{"compound": "HCl adsorbed on GaN(0001), with H on three in four of the top Ga atoms", "system": "coverage 0.95 × 10¹⁴ cm⁻², molecular state", "method": "r2SCAN+rVV10", "remark": "the slab has an unscreened polarization field; at best metastable, as a reacted form is lower in r2SCAN+rVV10", "deformation energy of the surface [eV]": 0.00, "deformation energy of the adsorbate [eV]": 0.00, "interaction energy of the deformed adsorbate and surface [eV]": -0.13, "nonlocal dispersion term of the adsorption energy [eV]": -0.06, "zero-point energy change on adsorption [eV]": 0.03, "highest harmonic wavenumber of the adsorbate [cm-1]": 2795}
{"compound": "WF6/bixbyite-Y2O3(111) (clean surface)", "system": "coverage 0.52 × 10¹⁴ cm⁻², molecular state", "method": "r2SCAN+rVV10", "deformation energy of the surface [eV]": 1.41, "deformation energy of the adsorbate [eV]": 3.77, "interaction energy of the deformed adsorbate and surface [eV]": -8.40, "nonlocal dispersion term of the adsorption energy [eV]": -0.38}
{"compound": "SiH4 on the fluorinated rutile TiO2(110) surface carrying 5.2 terminal and 5.2 bridging F atoms per nm²", "system": "coverage 0.87 × 10¹⁴ cm⁻², molecular state", "method": "r2SCAN+rVV10", "remark": "the surface is metastable, as it has a lower form; at best metastable, as a reacted form is lower in r2SCAN+rVV10", "deformation energy of the surface [eV]": 0.00, "deformation energy of the adsorbate [eV]": 0.00, "interaction energy of the deformed adsorbate and surface [eV]": -0.18, "nonlocal dispersion term of the adsorption energy [eV]": -0.13, "zero-point energy change on adsorption [eV]": 0.04, "highest harmonic wavenumber of the adsorbate [cm-1]": 2249}
{"compound": "pyridine adsorbed on α-cristobalite SiO2(101) with 2.4 OSiMe3 and 2.4 OH per nm²", "system": "coverage 0.61 × 10¹⁴ cm⁻², molecular state", "method": "r2SCAN+rVV10", "remark": "one of several forms of this termination", "deformation energy of the surface [eV]": 0.26, "deformation energy of the adsorbate [eV]": 0.01, "interaction energy of the deformed adsorbate and surface [eV]": -1.06, "nonlocal dispersion term of the adsorption energy [eV]": -0.36}
{"compound": "adsorbed NO on 4H-SiC(0001):OH with every surface Si site bearing one OH", "system": "coverage 1.02 × 10¹⁴ cm⁻², molecular state", "method": "r2SCAN+rVV10", "remark": "an idealized termination", "deformation energy of the surface [eV]": 0.01, "deformation energy of the adsorbate [eV]": 0.00, "interaction energy of the deformed adsorbate and surface [eV]": -0.18, "nonlocal dispersion term of the adsorption energy [eV]": -0.09, "zero-point energy change on adsorption [eV]": 0.02, "highest harmonic wavenumber of the adsorbate [cm-1]": 1949}
{"compound": "WF6 on Ge(100)-(2×1) with each dimer atom capped by a single H", "system": "coverage 0.78 × 10¹⁴ cm⁻², molecular state", "method": "r2SCAN+rVV10", "remark": "the gap nearly closes, so it's sensitive to the cell and method", "deformation energy of the surface [eV]": 0.00, "deformation energy of the adsorbate [eV]": 0.01, "interaction energy of the deformed adsorbate and surface [eV]": -0.36, "nonlocal dispersion term of the adsorption energy [eV]": -0.24}
{"compound": "HBr adsorbed on bare Ta(110)", "system": "coverage 0.81 per nm², intact", "method": "r2SCAN+rVV10", "remark": "at best metastable, as a reacted form is lower in r2SCAN+rVV10", "deformation energy of the surface [eV]": 0.08, "deformation energy of the adsorbate [eV]": 0.01, "interaction energy of the deformed adsorbate and surface [eV]": -0.53, "nonlocal dispersion term of the adsorption energy [eV]": -0.18, "zero-point energy change on adsorption [eV]": 0.03, "highest harmonic wavenumber of the adsorbate [cm-1]": 2332}
{"compound": "1,2,4-triazole adsorbed on bare Cu(111)", "system": "coverage 1.14 × 10¹⁴ cm⁻², molecular state", "method": "r2SCAN+rVV10", "deformation energy of the surface [eV]": 0.08, "deformation energy of the adsorbate [eV]": 0.03, "interaction energy of the deformed adsorbate and surface [eV]": -1.06, "nonlocal dispersion term of the adsorption energy [eV]": -0.30}
{"compound": "(3-aminopropyl)triethoxysilane adsorbed on bare Mo(110)", "system": "coverage 0.65 per nm², intact", "method": "r2SCAN+rVV10", "deformation energy of the surface [eV]": 0.20, "deformation energy of the adsorbate [eV]": 0.98, "interaction energy of the deformed adsorbate and surface [eV]": -3.98, "nonlocal dispersion term of the adsorption energy [eV]": -1.16}
{"compound": "Al(NMe2)3 adsorbed on fluorinated monoclinic HfO2(-111), with 18.3 F per nm²", "system": "coverage 0.76 per nm², intact", "method": "r2SCAN+rVV10", "remark": "the surface is metastable, as it has a lower form; a bond of the surface opens", "deformation energy of the surface [eV]": 1.79, "deformation energy of the adsorbate [eV]": 1.68, "interaction energy of the deformed adsorbate and surface [eV]": -5.42, "nonlocal dispersion term of the adsorption energy [eV]": -0.78}
{"compound": "Ti(NMe2)4 adsorbed on a free sheet of graphene", "system": "coverage 0.77 × 10¹⁴ cm⁻², molecular state", "method": "r2SCAN+rVV10", "deformation energy of the surface [eV]": 0.00, "deformation energy of the adsorbate [eV]": 0.09, "interaction energy of the deformed adsorbate and surface [eV]": -0.74, "nonlocal dispersion term of the adsorption energy [eV]": -0.53}
{"compound": "Al(NMe2)3 adsorbed on bare cubic TaN(100), distorted", "system": "coverage 0.65 per nm², intact", "method": "r2SCAN+rVV10", "remark": "the thin slab distorts; the surface is metastable, as it has a lower form", "deformation energy of the surface [eV]": 0.76, "deformation energy of the adsorbate [eV]": 1.94, "interaction energy of the deformed adsorbate and surface [eV]": -6.80, "nonlocal dispersion term of the adsorption energy [eV]": -0.93}
{"compound": "ZnEt2 adsorbed on TiN(111), with a full layer of NH in the places of the next N", "system": "coverage 0.68 × 10¹⁴ cm⁻², molecular state", "method": "r2SCAN+rVV10", "remark": "an idealized termination", "deformation energy of the surface [eV]": 0.01, "deformation energy of the adsorbate [eV]": 0.01, "interaction energy of the deformed adsorbate and surface [eV]": -0.62, "nonlocal dispersion term of the adsorption energy [eV]": -0.40}
{"compound": "GaMe3 adsorbed on Si0.5Ge0.5(100)-(2×1), with one H on each dimer atom", "system": "coverage 0.82 per nm², intact", "method": "r2SCAN+rVV10", "remark": "one random arrangement of the alloy; at best metastable, as a reacted form is lower in r2SCAN+rVV10", "deformation energy of the surface [eV]": 0.02, "deformation energy of the adsorbate [eV]": 0.03, "interaction energy of the deformed adsorbate and surface [eV]": -0.55, "nonlocal dispersion term of the adsorption energy [eV]": -0.31}
{"compound": "adsorbed BF3 on β-Si3N4(0001) with surface densities of 6.0 nm⁻² NH2 and 6.0 nm⁻² NH", "system": "coverage 0.67 × 10¹⁴ cm⁻², molecular state", "method": "r2SCAN+rVV10", "deformation energy of the surface [eV]": 0.44, "deformation energy of the adsorbate [eV]": 1.49, "interaction energy of the deformed adsorbate and surface [eV]": -3.42, "nonlocal dispersion term of the adsorption energy [eV]": -0.18, "zero-point energy change on adsorption [eV]": 0.02, "highest harmonic wavenumber of the adsorbate [cm-1]": 1166}
{"compound": "RuCpEt(CO)2 adsorbed on Si(100)-(2×1), with one H on each dimer atom", "system": "coverage 0.85 per nm², intact", "method": "r2SCAN+rVV10", "deformation energy of the surface [eV]": 0.01, "deformation energy of the adsorbate [eV]": 0.01, "interaction energy of the deformed adsorbate and surface [eV]": -0.52, "nonlocal dispersion term of the adsorption energy [eV]": -0.42}